Calculated properties

Hf3 Se1 [Cmcm] | r2SCAN meta-GGA | formation energy: -0.63 eV per atom
Ba1 Mg1 N2 Rh2 [P4/mmm] | r2SCAN meta-GGA | lowest optical phonon at the zone centre (negative if imaginary): -118.0 cm⁻¹
As2 In3 Na1 Te2 [P-4m2] | PET-OMat-S (machine-learned potential) | lowest optical phonon at the zone centre (negative if imaginary): 26.13 cm⁻¹
Be1 Mg1 Te4 Zn2 [P-42m] | PET-OMat-S (machine-learned potential) | lowest optical phonon at the zone centre (negative if imaginary): 54.93 cm⁻¹
Al1 N6 Sc5 [Pmmm] | DFT (PBEsol) | shear modulus (Hill average): 161.9 GPa | Young's modulus (Hill average): 389.0 GPa | Poisson's ratio (Hill average): 0.201 | longitudinal speed of sound in a polycrystal: 10.01 km/s | transverse speed of sound in a polycrystal: 6.124 km/s | elastic Debye temperature: 911.8 K
Br2 I4 Na1 Rb2 Rh1 [C2/m] | r2SCAN meta-GGA (remark: doubtful) | electron effective mass: 0.97 electron masses
Cd3SeTe2 [Imm2] | r2SCAN meta-GGA | lowest optical phonon at the zone centre (negative if imaginary): 36.20 cm⁻¹ | mean lattice thermal conductivity at 300 K: 4.879 W/(m K) | mean lattice thermal conductivity at 300 K with a single isotope of each element: 4.937 W/(m K)
Ge4 Si1 Sn7 [P3m1] | DFT (PBEsol) | volume: 29.4 Å³ per atom
ScAlN2 [P-4m2], at 6 GPa | r2SCAN meta-GGA | volume: 12.0 Å³ per atom
HfZrSe2Te2 [C2/m], -1.6% biaxial strain in the (100) plane | HSE06+D3(BJ) | density of states within about 0.2 eV of the Fermi level: 0.115 states/eV per atom | energy relative to the unstrained cell: 5.069 meV/atom | mean in-plane stress, positive in tension: -1.843 GPa
C1 Li2 N2 [R-3m] | HSE06 hybrid DFT | theoretical band gap: 5.24 eV
Mo1 Nb1 Ta1 W1 [I4/mmm] | HSE06 hybrid DFT | volume: 16.6 Å³ per atom
GeIBr2 [C2/m], at 2 GPa | r2SCAN+D3(BJ) | lowest optical phonon at the zone centre (negative if imaginary): 27.96 cm⁻¹
In2 Te5 [I4/m], -4.5% isotropic strain within the (001) plane | r2SCAN meta-GGA | theoretical band gap: 0.91 eV
MgHg3S2Te2 [R3m], +1% biaxial strain in the (0001) plane | DFT (PBEsol) (remark: without LO-TO splitting) | highest zone-center phonon: 271 cm⁻¹
Pd1 Pt1 [P6<sub>3</sub>/mmc], keeping the PtAu lattice | r2SCAN meta-GGA | theoretical band gap: 0.00 eV
Ag1 Br6 Fr2 Lu1 [Fm-3m] | r2SCAN+D3(BJ)-ATM | volume: 34.7 Å³ per atom
Al1 Ga1 N2 Y6 [Fm-3m], +6.75% shear deformation between [110] and [001] | r2SCAN meta-GGA | mean distance to the nearest neighbour: 2.558 Å | shortest distance from Ga to its first shell of neighbours: 3.281 Å | longest distance from Ga to its first shell of neighbours: 3.442 Å
SnPbS2 [Pm] | r2SCAN+rVV10 | volume: 25.0 Å³ per atom
NbMo7 [Im-3m] | DFT-LDA | density of states within about 0.2 eV of the Fermi level: 0.613 states/eV per atom
Cd1 Cl4 Nb1 [C2/m] | rVV10 | density of states within about 0.2 eV of the Fermi level: 0.287 states/eV per atom | shear modulus (Hill average): 7.07 GPa | Young's modulus (Hill average): 18.19 GPa | Poisson's ratio (Hill average): 0.286
Mg5 Sb4 Sr1 [P-3m1] | DFT (PBEsol) | hole mass (harmonic mean over directions): 0.189 m_e | shear modulus (Hill average): 20.76 GPa | Young's modulus (Hill average): 53.63 GPa | elastic constant C11: 74.74 GPa | elastic constant C12: 35.35 GPa
Br6 Mn1 Pt1 [R-3] | PBEsol+DMFT (remark: not the ground state) | theoretical band gap: 1.48 eV
B2 Ga1 In1 N4 [I-42m] | vdW-DF2 | electron effective mass: 0.24 electron masses
Si1 Te2 [Ibam] | PBEsol+D3(BJ) (remark: doubtful: it relaxed to a cell whose proportions differ from the given one's by over 8%) | volume: 29.0 Å³ per atom
Cu1 Fe1 Sb1 [P4/nmm] | PET-OMat-S (machine-learned potential) | formation energy: 0.04 eV per atom
ZrAuGa [F-43m] | MS2 | theoretical band gap: 0.66 eV
In3 Ir1 La1 [I4mm] | DFT (PBEsol) | volume: 23.9 Å³ per atom
Ba1 P2 Ta1 [R-3m] | DFT (PBEsol) | elastic Debye temperature: 319.1 K
Al1 Ga1 In2 P4 [P3m1] | GAM | lowest optical phonon at the zone centre (negative if imaginary): 51.76 cm⁻¹
Ag1 F1 Pb1 Se1 [P4/nmm], -1.5% isotropic strain within the (001) plane | N12 (remark: without LO-TO splitting) | highest zone-center phonon: 246 cm⁻¹
Au3 Co2 Ni1 O6 [C2/m] | DFT (PBEsol) (remark: not the ground state) | theoretical band gap: 0.00 eV